Calculated properties

HfN3Zr2 (space group No. 164), substitutional oxygen impurity at the nitrogen site (next to 6 Zr), 16.7% O doping
functional: TPSS
N(E) within ~0.4 eV of EF: 0.335 states/eV per atom

Co3Ge2SiTi3 (space group No. 174)
functional: DFT (LDA)
N(E) within ~0.4 eV of EF: 0.733 states/eV per atom

NbSSe (space group No. 187), substitutional chlorine impurity at the selenium site, on 1 of 8 sublattice sites
functional: rev-vdW-DF2
remark: doubtful
N(E) within ~0.4 eV of EF: 0.618 states/eV per atom

CuCr2S4 (space group I41/amd), neutral Cu vacancy, 28-atom cell
functional: DFT-r2SCAN
N(E) within ~0.4 eV of EF: 0.365 states/eV per atom
spin polarisation near the Fermi level: 68.78 %
net spin magnetic moment per cell: 19.44 μB
max. atomic spin moment ms: 2.569 μB